When a neutral Se self-interstitial in indium selenide In3Se2 (Fdd2) (30-atom simulation cell, In-rich chemical potentials) is calculated with GGA-PBEsol, the E_form is 1.0 eV.
We ran BEEF-vdW on a (10-10) slab of intermetallic Ti3IrCo2 (P-3m1) (11.0 Å thick) and found that its magnetic moment per atom is 0.1 μB/atom.
When a slab model of the (100) surface of rubidium indium iodide RbIn4I5 (slab thickness ca. 11 Å, Miller indices {310} referred to the underlying cubic lattice) is calculated with HSEsol, the ionization potential (IP) is 4.9 eV.
When Sc substituting for Ca in Sr2CaO3 (Fddd) (1 in 4) is calculated with GGA-PBEsol, the calculated largest gap near E_F is 3.001 eV and the calculated energy gap between occupied and unoccupied states is 0.000 eV.
We ran r²SCAN on neutral antisite Sn on the Pt sublattice in intermetallic PtPdSn4 (P4/mmm) (periodic cell with 24 atoms) and found that its average outward displacement of the defect's nearest neighbors is 0.153 Å and its maximum host-atom displacement is 0.154 Å.
When a neutral H vacancy (site 4 of 4) in a sheet of CuC3NH4I (40-atom cell) is calculated with r2SCAN+rVV10, the total magnetic moment per cell is 1 Bohr magnetons and the maximum site-projected spin moment is 0.153 Bohr magnetons.
We ran GGA-PBEsol on a neutral Ag vacancy (site 2 of 2) in CsRbAg2HfSe4 (P2) (36-atom cell) and found that its calculated largest gap near E_F is 1.820 eV and its calculated energy gap between occupied and unoccupied states is 0.000 eV.
When a (010) slab of intermetallic LaPd8In2 (P-1) (18.5 Å thick) is calculated with HSE, the average DOS within approximately ±0.2 eV of the Fermi level is 0.313 states/eV per atom.
When Sb on the Ca site in LiCa4B3N6 (Im-3m) (doped with 25% antimony) is calculated with GGA-PBEsol (remark: doubtful: a label or description may not fit the structure that was computed), the mean dopant–neighbour distance over the 6 closest atoms is 2.550 Å.
When a (11-20) slab of scandium telluride Sc2Te3 (R-3) (10.6 Å thick) is calculated with MACE-MPA-0 (machine-learned potential), the surface energy is 0.5 J/m².
When a neutral F interstitial in TiMoS2Se2 (P3m1) (24-atom cell) is calculated with HSE06+D3(BJ) (remark: doubtful: the cell, or its vacuum, may be too small for this result), the average DOS within approximately ±0.4 eV of the Fermi level is 0.137 states/eV per atom.
We ran LDA on a neutral O vacancy defect (next to 3 Mg and 1 Sn) in magnesium zinc tin oxide Mg3ZnSn2O8 (Imm2) (28-atom supercell, referenced to the pure elements) (remark: doubtful: it includes the strain energy of another functional's geometry) and found that its E_form is 5.0 eV.
When Zn6Hg2S6TeSe (Imm2) is calculated with r²SCAN, the V/N is 23 Å^3/atom.
When Hg on the Ga site in Ag2GaBSe4 (I-4) (1 of 4 replaced) is calculated with MACE-MPA-0 (machine-learned potential), the substitution energy E_sub is 1.2 eV.
When Ag on the Pd site (13-fold site) in palladium germanide Pd3Ge (I4/mcm) (1 of 24 replaced) is calculated with r2SCAN+D3(BJ)-ATM (remark: doubtful: it includes the strain energy of another functional's geometry), the substitution energy E_sub is 0.7 eV.
When the (11-20) surface of CaAg2S2 (P-3m1) (6.2 Å film) is calculated with HISS, the calculated min. direct gap is 2.414 eV.